Simulation summary

Compound, Symmetry, System, expt., Theory, Remark, Result
tetragonal Na2Mg2CS, #99, "(001) plane strained biaxially by +1.5%, remaining dimensions unchanged", -, r2SCAN, -, mean electron mass 0.21 m_e
tetragonal Cu2NiO3, #131, -1.2% [110] uniaxial strain, -, AM05, -, calculated band gap 0.00 eV
orthorhombic ordered Mg0.875Zn0.125S, #65, -, -, PBEsol, -, calculated band gap 1.81 eV
CeB6, Pm-3m, +1% uniaxial strain along [111], "unstrained CeB6 (CaB6 type, Pm-3m): ordered moment 0.7 μB (for Ce, 1.3 K)", r2SCAN, -, "largest spin moment on one atom 0.749 μB; energy relative to the unstrained cell 0.630 meV/atom; uniaxial stress, positive in tension 2.100 GPa"
rhombohedral ordered In0.5Ga0.5N, #160, +1% [0001] uniaxial strain, -, PBEsol, -, lattice constant a 3.342 Å; lattice constant c 16.71 Å; density 6.548 g/cm³; mean distance to the nearest neighbour 1.997 Å; shortest distance from In to its first shell of neighbours 2.110 Å; longest distance from In to its first shell of neighbours 2.178 Å
InGaP2, P3m1, -1.2% biaxial strain in the (0001) plane, -, PBEsol, -, "energy relative to the unstrained cell 3.417 meV/atom; mean in-plane stress, positive in tension -1.974 GPa"
tetragonal CaH2 (calcium hydride), #136, -, CaH2 (Pnma): formation enthalpy -186.2 kJ/mol (298 K), r2SCAN, -, energy of formation -0.55 eV/atom
tetragonal CaAg2GeO4, #121, "uniaxial [100] strain of +2.4%, laterally clamped", -, LDA, doubtful, hole mass (harmonic mean over directions) 0.798 m_e